Relaxed structures from a DFT study of NH2NH adsorbed on Mo(110) precovered with 2.7 N(CH3)2 per nm²

They can include metastable forms and reference structures, such as a clean host or a free molecule. Learned potentials proposed many of the starting structures, and made any amorphous part.

A slab (C6H21Mo64N5), relaxed in rev-vdW-DF2 with the first 32 atoms held:
96
Lattice="10.9074 0 0 -3.6358 10.2836 0 0 0 22.5" pbc="T T F"
Mo 0 0 6
Mo 2.727 0 6
Mo 5.454 0 6
Mo 8.181 0 6
Mo -0.909 2.571 6
Mo 1.818 2.571 6
Mo 4.545 2.571 6
Mo 7.272 2.571 6
Mo -1.818 5.142 6
Mo 0.909 5.142 6
Mo 3.636 5.142 6
Mo 6.363 5.142 6
Mo -2.727 7.713 6
Mo 0 7.713 6
Mo 2.727 7.713 6
Mo 5.454 7.713 6
Mo 0.909 1.285 8.226
Mo 3.636 1.285 8.226
Mo 6.363 1.285 8.226
Mo 9.089 1.285 8.226
Mo 0 3.856 8.226
Mo 2.727 3.856 8.226
Mo 5.454 3.856 8.226
Mo 8.181 3.856 8.226
Mo -0.909 6.427 8.226
Mo 1.818 6.427 8.226
Mo 4.545 6.427 8.226
Mo 7.272 6.427 8.226
Mo -1.818 8.998 8.226
Mo 0.909 8.998 8.226
Mo 3.636 8.998 8.226
Mo 6.363 8.998 8.226
Mo 9.998 2.554 10.426
Mo 6.37 5.14 10.444
Mo 2.732 7.714 10.445
Mo 5.431 0.005 10.46
Mo 8.181 0.003 10.483
Mo 10.893 0.023 10.457
Mo 1.825 2.574 10.48
Mo 4.543 2.563 10.48
Mo 7.286 2.554 10.467
Mo 0.921 5.143 10.492
Mo 9.086 5.138 10.473
Mo 3.627 5.163 10.455
Mo 0.013 7.706 10.462
Mo 5.47 7.714 10.47
Mo 8.164 7.716 10.469
Mo -0.905 10.281 10.453
Mo 5.483 3.887 12.544
Mo 0.834 1.3 12.572
Mo 0.029 3.817 12.642
Mo 8.183 3.908 12.556
Mo 4.488 6.405 12.565
Mo -0.928 6.517 12.638
Mo -1.769 9.025 12.558
Mo 3.595 8.955 12.558
Mo 0.907 9.066 12.585
Mo 9.077 1.195 12.699
Mo 3.726 1.32 12.706
Mo 6.399 1.343 12.705
Mo 2.716 3.799 12.7
Mo 1.811 6.34 12.683
Mo 7.345 6.469 12.704
Mo 6.316 8.947 12.698
N 0.351 6.108 14.318
N 7.764 1.329 14.469
N 3.195 2.545 14.479
N 6.788 7.678 14.468
N 0.147 4.725 14.742
H 1.221 1.743 14.814
H 5.133 3.409 14.801
H 7.857 3.466 14.759
H 4.817 6.84 14.768
H -2.185 8.54 14.839
H 3.96 9.506 14.834
H 0.332 6.738 15.131
C 7.91 2.51 15.329
H 0.945 4.395 15.303
H -0.72 4.653 15.295
C 5.725 7.144 15.334
C 7.718 0.177 15.383
C 2.153 2.002 15.361
C 4.282 2.978 15.367
C 7.847 8.131 15.383
H 2.507 1.093 15.882
H 8.874 2.482 15.876
H 6.082 6.26 15.897
H 8.655 0.093 15.971
H 4.687 2.127 15.952
H 8.226 7.294 16.006
H 6.866 0.266 16.086
H 7.094 2.571 16.077
H 1.858 2.739 16.142
H 3.929 3.757 16.074
H 5.378 7.904 16.062
H 7.469 8.925 16.058

A slab (C6H21Mo64N5), relaxed in rev-vdW-DF2 with the first 32 atoms held:
96
Lattice="10.9074 0 0 -3.6358 10.2836 0 0 0 22.5" pbc="T T F"
Mo 0 0 6
Mo 2.727 0 6
Mo 5.454 0 6
Mo 8.181 0 6
Mo -0.909 2.571 6
Mo 1.818 2.571 6
Mo 4.545 2.571 6
Mo 7.272 2.571 6
Mo -1.818 5.142 6
Mo 0.909 5.142 6
Mo 3.636 5.142 6
Mo 6.363 5.142 6
Mo -2.727 7.713 6
Mo 0 7.713 6
Mo 2.727 7.713 6
Mo 5.454 7.713 6
Mo 0.909 1.285 8.226
Mo 3.636 1.285 8.226
Mo 6.363 1.285 8.226
Mo 9.089 1.285 8.226
Mo 0 3.856 8.226
Mo 2.727 3.856 8.226
Mo 5.454 3.856 8.226
Mo 8.181 3.856 8.226
Mo -0.909 6.427 8.226
Mo 1.818 6.427 8.226
Mo 4.545 6.427 8.226
Mo 7.272 6.427 8.226
Mo -1.818 8.998 8.226
Mo 0.909 8.998 8.226
Mo 3.636 8.998 8.226
Mo 6.363 8.998 8.226
Mo -0.901 2.562 10.422
Mo 6.379 5.147 10.443
Mo 2.741 7.722 10.441
Mo 5.442 7.71 10.445
Mo 1.806 10.281 10.446
Mo 2.734 0.003 10.455
Mo 8.179 0.003 10.481
Mo 1.796 2.57 10.451
Mo 4.549 2.575 10.48
Mo 7.272 2.566 10.48
Mo -1.806 5.126 10.466
Mo 0.917 5.142 10.49
Mo 3.641 5.138 10.48
Mo 0.003 7.716 10.473
Mo 8.174 7.725 10.467
Mo 7.265 10.278 10.482
Mo 0.856 1.343 12.565
Mo 3.67 1.253 12.566
Mo 8.165 3.872 12.551
Mo 4.526 6.448 12.561
Mo 7.284 6.404 12.568
Mo -0.934 6.494 12.643
Mo 0.887 9.027 12.584
Mo 3.647 8.971 12.568
Mo 9.053 1.247 12.691
Mo 6.386 1.319 12.693
Mo 0.087 3.823 12.665
Mo 5.43 3.818 12.698
Mo 2.776 3.889 12.678
Mo 1.803 6.405 12.671
Mo -1.81 8.941 12.701
Mo 6.393 9.037 12.687
N 0.362 6.112 14.324
N 7.729 1.292 14.469
N 4.081 3.838 14.473
N -3.16 9.043 14.457
H 0.569 0.899 14.751
H 4.001 1.701 14.778
H 7.791 3.422 14.781
N 0.198 4.724 14.755
H 4.181 5.959 14.826
H 7.617 6.928 14.829
H 4.005 9.449 14.806
H 0.317 6.746 15.132
C 7.818 2.465 15.348
C 3.975 2.659 15.342
H 1.013 4.402 15.298
H -0.656 4.628 15.325
C -3.038 10.226 15.32
C 7.645 0.126 15.363
C 4.131 4.997 15.375
C 7.693 7.892 15.372
H 8.752 2.437 15.947
H 3.034 2.68 15.929
H -2.089 10.201 15.891
H 10.664 0.006 16.04
H 8.517 0.075 16.046
H 6.724 0.166 15.977
H 5.014 4.939 16.042
H 3.223 5.057 16.015
H -2.297 7.828 15.993
H 6.816 7.969 16.046
H 6.963 2.512 16.053
H 4.822 2.604 16.056

A slab (C6H21Mo64N5), relaxed in rev-vdW-DF2 with the first 32 atoms held:
96
Lattice="10.9074 0 0 -3.6358 10.2836 0 0 0 22.5" pbc="T T F"
Mo 0 0 6
Mo 2.727 0 6
Mo 5.454 0 6
Mo 8.181 0 6
Mo -0.909 2.571 6
Mo 1.818 2.571 6
Mo 4.545 2.571 6
Mo 7.272 2.571 6
Mo -1.818 5.142 6
Mo 0.909 5.142 6
Mo 3.636 5.142 6
Mo 6.363 5.142 6
Mo -2.727 7.713 6
Mo 0 7.713 6
Mo 2.727 7.713 6
Mo 5.454 7.713 6
Mo 0.909 1.285 8.226
Mo 3.636 1.285 8.226
Mo 6.363 1.285 8.226
Mo 9.089 1.285 8.226
Mo 0 3.856 8.226
Mo 2.727 3.856 8.226
Mo 5.454 3.856 8.226
Mo 8.181 3.856 8.226
Mo -0.909 6.427 8.226
Mo 1.818 6.427 8.226
Mo 4.545 6.427 8.226
Mo 7.272 6.427 8.226
Mo -1.818 8.998 8.226
Mo 0.909 8.998 8.226
Mo 3.636 8.998 8.226
Mo 6.363 8.998 8.226
Mo -0.892 2.57 10.449
Mo 4.568 2.569 10.446
Mo -2.708 7.687 10.447
Mo 2.723 0.011 10.472
Mo 5.434 0.011 10.452
Mo 8.171 0.016 10.459
Mo 10.907 -0.001 10.475
Mo 1.829 2.559 10.465
Mo 7.281 2.559 10.466
Mo 0.901 5.154 10.479
Mo 3.615 5.153 10.46
Mo 6.349 5.156 10.466
Mo 9.077 5.16 10.471
Mo -0.005 7.697 10.484
Mo 2.744 7.694 10.459
Mo 5.463 7.69 10.465
Mo 8.185 3.883 12.542
Mo 0.933 9.008 12.543
Mo 3.622 8.966 12.541
Mo 6.35 8.985 12.53
Mo 0.028 3.795 12.575
Mo 2.716 3.858 12.573
Mo 5.436 3.853 12.557
Mo 9.064 1.21 12.698
Mo 0.807 1.281 12.659
Mo 3.702 1.264 12.673
Mo 6.359 1.348 12.7
Mo 1.824 6.346 12.724
Mo 7.282 6.374 12.709
Mo -0.934 6.535 12.723
Mo 4.533 6.47 12.713
Mo -1.758 9.03 12.668
N 1.633 0.188 14.329
N 7.713 1.28 14.453
N 0.439 6.418 14.466
N 5.916 6.44 14.453
N 2.868 0.844 14.757
H 7.967 3.393 14.779
H 0.183 4.298 14.789
H 5.719 4.325 14.795
H 0.734 8.515 14.801
H 6.085 8.562 14.764
H 3.82 9.452 14.792
H 1.026 0.006 15.14
C 7.587 0.121 15.346
H 3.453 0.215 15.324
H 2.65 1.692 15.298
C 7.846 2.442 15.34
C 0.317 5.248 15.349
C 6.015 7.609 15.334
C 5.831 5.28 15.35
C 0.554 7.575 15.366
H 8.486 0.002 15.984
H 6.704 0.234 16.008
H 8.738 2.337 15.989
H 6.952 2.564 15.984
H 1.228 5.114 15.967
H 6.743 5.183 15.973
H -0.56 5.353 16.018
H 4.951 5.369 16.018
H 6.918 7.541 15.974
H -0.37 7.721 15.962
H 5.123 7.701 15.986
H 1.411 7.45 16.058
